First-principles data

r2SCAN+rVV10 gives one Mo atom on free-standing monolayer 1H-MoSe2 with O in place of one Se of the upper face (remark: this method missed its lab check) an E_bind at the most favourable binding site, free-atom reference, positive when bound of 2.52 eV, a transition-state energy for penetration relative to the free atom of -0.49 eV, a formation energy at the most stable site, referenced to bulk Mo of 3.47 eV, a transition-state energy for passing through the sheet, relative to bulk Mo of 5.50 eV, an energy of the most strongly bound site measured from the adatom state on the pristine sheet of -1.55 eV and an energy change from an adatom on the pristine sheet to the transition state for crossing the sheet of 0.47 eV.
HSE06-D3(BJ)//r2SCAN+rVV10 gives the reaction H2O(g) → OH* + H* (dissociative adsorption) at two neighbouring top atoms (bare Si and bare Si) on otherwise H-covered Si(111) (1.15 nm² cell) (remark: not checked against measurements) an adsorption energy before reaction, E(adsorbed) − E(separated) of -0.77 eV and a reaction energy from separated reactants to product of -2.80 eV.